First-principles data

- Ca3Ga2Ge4 (C2/m), (010) surface, 6.1 Å film: PBEsol (remark: doubtful: the cells may differ in a second way, such as a distortion that only some of them made, so their differences needn't come from the stated change) electron work function 3.84 eV
- TaNbNi2Al4 (Cm), (010) surface, 7.5 Å film: PBEsol electron work function 4.23 eV
- Ni2YB2C (#139), (100) surface, slab thickness = 7.0 Å: r2SCAN electron work function 4.07 eV
- Ni6CoHf2, slab model of the (001) surface, ~12 Å thick, indexed on the ordered crystal's axes, outermost Ni replaced by Pt: PBEsol electron work function 5.43 eV
- Cu2NiTi, slab model of the (001) surface, film thickness ca. 10 Å, Miller indices {001} in the underlying tetragonal lattice, Al substitution at the outermost Cu positions: SOGGA electron work function 3.34 eV
- Ni3Pt2Co2 (#12), (100) surface, slab thickness = 4.0 Å: PBEsol electron work function 4.92 eV
- Al5Ni2Nb (#139), (100) surface, slab thickness = 3.9 Å: PBEsol electron work function 4.46 eV
- ZnRuLa (#189), (10-10) surface, slab thickness = 18.0 Å: r²SCAN+rVV10+SOC electron work function 2.92 eV